Computed values

## Cs$_{2}$YbCl$_{4}$ (space group I4/mmm, no. 139), at 4.5 GPa
HSE06+BSE results
remark: doubtful: the pseudopotential, basis or grid may have caused an error
binding energy of the lowest direct exciton: 0.922 eV

## AlAsO$_{4}$ (space group Cmcm, no. 63)
G0W0+BSE results
binding energy of the lowest direct exciton: 0.763 eV
refractive index at 589 nm with excitons: 1.731
measured: AlAsO4 (trigonal, P3121): refractive index 1.596 (at 589.6 nm)